First-principles data

| Formula | Space group | Theory | Result |
|---|---|---|---|
| tetragonal ordered MgSn0.5Si0.5P2 | I-4 | DD-RSH-CAM with spin-orbit coupling | computed excess of the least direct gap over the band gap by DD-RSH-CAM 0.00 eV |
| rhombohedral Nb2 Ta2 Ti1 | R-3m | r2SCAN meta-GGA | width of the hyperbolic range of photon energy 0.00 eV; chroma C* 7; lightness L* 74; redness a* 7; yellowness b* -2; least plasma energy over polarisations 5.10 eV |
| orthorhombic Pd1 Se2 Tl2 | Pbam | r2SCAN+rVV10 | volume 25 Å³/atom |
| monoclinic Hg2 Te3 Zn1 | Cc | r2SCAN meta-GGA | density 7.14 g/cm³; energy above competing phases 6 meV/atom; cohesive energy 1.85 eV/atom |